Calculated properties

Within MACE-MPA-0 (machine-learned potential), CdCu2GeS3Te [Cm] is found to have a ΔHf of -0.34 eV/atom.
Within TM, IrSi2V5 [P-4m2] (remark: doubtful: it includes the strain energy of another functional's geometry) is found to have a ΔHf of -0.67 eV/atom.
Within SCAN, MgBi2O6 [P42/mnm] (remark: doubtful: it includes the strain energy of another functional's geometry) is found to have a ΔHf of -1.35 eV/atom.
Al4GaN5 [I4/m] was studied in DFT-LDA (remark: doubtful: it includes the strain energy of another functional's geometry), where its ΔHf equals -1.32 eV/atom.
HgO2Zn [I4_1/amd] was studied in r2SCAN meta-GGA, where its ΔHf equals -0.83 eV/atom.
Within mBEEF, Ca2ZnO3 [P-3m1] is found to have a ΔHf of -2.56 eV/atom.
Within RPA@r²SCAN, KFeO3 [Pm-3m] is found to have a ΔHf of -1.22 eV/atom.
Within BEEF-vdW, Mo5Ru3Ni2 [Cm] (remark: doubtful: it includes the strain energy of another functional's geometry) is found to have a ΔHf of 0.11 eV/atom.
Within revTPSS, GeTa [P6_3/mmc] (remark: doubtful: it includes the strain energy of another functional's geometry) is found to have a ΔHf of -0.27 eV/atom.
Within PET-MAD-S 1.6 (machine-learned potential), Al6As3GaN4 [R3m] is found to have a ΔHf of -0.63 eV/atom.
Ag4Sn2BiSb [F222] was studied in HSE06 hybrid DFT (remark: doubtful: it includes the strain energy of another functional's geometry), where its ΔHf equals 0.25 eV/atom.
AgAlGeS4 [C2] was studied in HSE06 hybrid DFT, where its ΔHf equals -0.61 eV/atom.
Within MACE-MPA-0 (machine-learned potential), Co3Ni3Sn2 [Pm] is found to have a ΔHf of -0.03 eV/atom.
Au3C6KN6Pt [P312] was studied in DFT (PBEsol) (remark: doubtful: a missing or small moment may come from starting with too little spin, or none), where its ΔHf equals 0.44 eV/atom.
Within WC, MnAu4Zn3 [I4/mmm] (remark: doubtful: it includes the strain energy of another functional's geometry) is found to have a ΔHf of -0.18 eV/atom.
AlO8Ta2Y [I-4] was studied in HSE06 hybrid DFT, where its ΔHf equals -3.14 eV/atom.
CaF4In2 [I4/mmm] was studied in rev-vdW-DF2, where its ΔHf equals -2.78 eV/atom.
Within DFT (PBEsol), Sc2S [P63mc] is found to have a ΔHf of -1.31 eV/atom.
Within MACE-MPA-0 (machine-learned potential), LiSnCl3 [P1] is found to have a ΔHf of -1.44 eV/atom.
BaFSbTe2 [P4/mmm] was studied in DFT-LDA, where its ΔHf equals -1.35 eV/atom.
Within DFT (PBEsol), C3PZr4 [R-3m] is found to have a ΔHf of -1.06 eV/atom.
Within r²SCAN+D3(BJ), Hf2S5Se3Sn2 [Pm] is found to have a ΔHf of -1.09 eV/atom.
MoReS6Ti [Cm] was studied in r²SCAN+rVV10, where its ΔHf equals -1.07 eV/atom.
Within MACE-MPA-0 (machine-learned potential), As2Mo2P [Imm2] (Imm2 order with 10% unlike pairs) is found to have a ΔHf of -0.26 eV/atom.
Al7Bi3P2Sb2 [Cm] was studied in PET-MAD-S 1.6 (machine-learned potential), where its ΔHf equals -0.22 eV/atom.
GeLaOZn2 [Cmcm] was studied in DFT (PBEsol) (remark: doubtful: it relaxed to a cell whose proportions differ from the given one's by over 8%), where its ΔHf equals -1.02 eV/atom.
Within TM, AuInNiPd3 [P-6m2] is found to have a ΔHf of -0.17 eV/atom.
Within DFT (PBEsol), As4SSe5 [C2/m] is found to have a ΔHf of -0.07 eV/atom.
La3Sb5Ti [P6_3/mcm] was studied in DFT (PBEsol), where its ΔHf equals -1.04 eV/atom.
C7H3F2As [P2_1/m] was studied in rVV10, where its ΔHf equals -0.16 eV/atom.
Within mBEEF, O8Ti3W [Immm] (remark: doubtful: it includes the strain energy of another functional's geometry) is found to have a ΔHf of -2.95 eV/atom.
HfPo [P6_3/mmc] was studied in HSE06 hybrid DFT, where its ΔHf equals -0.12 eV/atom.